| Formula | Space group | System | Functional | D(E) averaged from about 0.4 eV below to about 0.4 eV above E_F [states/eV per atom] |
|---|---|---|---|---|
| ordered Ta₀.₅Nb₀.₅Ru₃ | C2/m, monoclinic | neutral vacancy on the Ta sublattice, 32-atom host supercell | DFT-PBE | 1.134 |
| ordered Sn₀.₁Ge₀.₇Si₀.₂ | Cm, monoclinic | - | DFT-PBEsol | 0.070 |